LuMoN3 [R3c] by r2SCAN → mean atomic volume 12.3 Å³/atom
CsCdAs [P4/nmm], (100) surface, 6.9 Å film by r2SCAN → VBM depth below vacuum 3.10 eV
SbAs3 [Fdd2] by HSE06+D3(BJ) (remark: doubtful: it includes the strain energy of another functional's geometry) → formation energy per atom 0.04 eV per atom
BaNb7O9 [P4/mmm], Ga substituting for Nb (site 3 of 3), 1 in 14 by rev-vdW-DF2 → density of electronic states g(E) within roughly 0.4 eV on either side of the Fermi level 0.277 states/eV per atom
trigonal HfTiN [P3m1, #156], C(N) center, on 1 of 9 sublattice sites by r2SCAN → cell parameter a 3.130 Å, lattice parameter c 4.979 Å, mean distance between the dopant and its 6 nearest neighbours 2.196 Å, per-atom volume change ΔV/V0 0.625 %
hexagonal CaZr3N4 [P6_3/mmc, #194] by HSE06 → density of electronic states g(E) within roughly 0.4 eV on either side of the Fermi level 0.218 states/eV per atom
monoclinic Nb3CoSb [P2_1/m, #11] by r2SCAN+rVV10 → calculated bandgap energy 0.00 eV
trigonal Ni2AuInSb [P3m1, #156], Bi(Sb) center, on 1 of 6 sublattice sites by r2SCAN+SOC → density of electronic states g(E) within roughly 0.4 eV on either side of the Fermi level 0.426 states/eV per atom
trigonal Ga3Se2S [P3m1, #156], P(S) center (site 2 of 2), on 1 of 6 sublattice sites by rVV10 (remark: doubtful) → M_tot per cell 0.173 μB, max. atomic spin moment ms 0.041 μB
tetragonal Fe2CuAl2Ga [I4/mmm, #139] by SevenNet-0 (machine-learned potential) → Debye temperature ΘD from the average sound velocity 324.2 K
monoclinic Ga3BNAs3(010) slab [Cm, #8], 5.5 Å slab by r2SCAN+rVV10 → VBM depth below vacuum 5.20 eV
Ba6Sr5CaMg4 [C2/m] by PBEsol → mean atomic volume 45.8 Å³/atom
trigonal Sn2PtS3Se3 [P3m1, #156], I(Se) center (site 1 of 3), on 1 of 12 sublattice sites by vdW-DF3-opt2 → calculated HOMO-LUMO energy gap ΔEHL 0.000 eV
hexagonal Sc2AsTe [P6_3/mmc, #194] by LDA (remark: doubtful: it includes the strain energy of another functional's geometry) → formation energy per atom -1.47 eV per atom
Cs2AsF5 [I4mm] by MS-PBEl (remark: doubtful) → hole conductivity effective mass (directional harmonic mean) 8.653 mₑ
Mg8Bi [I4/mmm], (100) surface, 4.9 Å film by HSE06 → work function φ 3.45 eV